1. calcium ruthenium trioxide (#63): r²SCAN (remark: doubtful: it includes the strain energy of another functional's geometry) E_form -2.0 eV/atom
2. cubic Laves phase Pt₂Na: vdW-DF-cx E_form -0.3 eV/atom
3. Zn2Si2S3Te3 (C2/m): LDA E_form -0.3 eV/atom
4. Sn₃HfS₈ (#47): SevenNet-l3i5 (machine-learned potential) E_form -0.4 eV/atom
5. Pb₂TlCsF₆ (#146): PBEsol (remark: doubtful: it includes the strain energy of another functional's geometry) E_form -2.3 eV/atom
6. Sn₂V₃Nb₃ (#155): PBE (remark: doubtful: it includes the strain energy of another functional's geometry) E_form -0.1 eV/atom
7. zirconium orthogermanate (#51): PBE+rVV10L (remark: doubtful: it includes the strain energy of another functional's geometry) E_form -2.5 eV/atom
8. InGaO₃ (#148): PBEsol E_form -1.8 eV/atom
9. Pt₃Co₂Si₁₀ (#139): PBEsol E_form -0.6 eV/atom
10. AsTaO₄ (#65), started as Cmmm: PBE E_form -2.0 eV/atom
11. NbZrBaNaO₆ (#216): LDA E_form -3.2 eV/atom
12. K₅SeCl₃ (#189): PET-OMAD-S (machine-learned potential) E_form -1.5 eV/atom
13. ReMo₂NbS₈ (#187): LDA (remark: doubtful: it includes the strain energy of another functional's geometry) E_form -1.0 eV/atom
14. TmEu2Fe6Sn5 (Immm): PBE+U E_form -0.2 eV/atom
15. RhPtCo₂ (#65): PBE E_form 0.0 eV/atom
16. Mn5Sn3Ge4 (I4mm): PBE E_form 0.1 eV/atom
17. CoSi₃P₃ (#4): PBE E_form -0.3 eV/atom
18. HgBaO₂ (#166): PBE E_form -1.6 eV/atom
19. NbNa₃O₈ (#121): r²SCAN (remark: doubtful: it includes the strain energy of another functional's geometry) E_form -1.4 eV/atom
20. HfZrNbN3 (P3m1): PBE E_form -1.5 eV/atom
21. CuMg₅O₆ (#12): MACE-MPA-0 (machine-learned potential) E_form -2.4 eV/atom
22. AlGaInAs₃ (#156): PBE E_form -0.3 eV/atom
23. AlTl₄InSb₆ (#8): PET-OMAD-S (machine-learned potential) E_form 0.1 eV/atom
24. Li2TaNbO6 (R3): r2SCAN+rVV10 (remark: doubtful: it includes the strain energy of another functional's geometry) E_form -3.0 eV/atom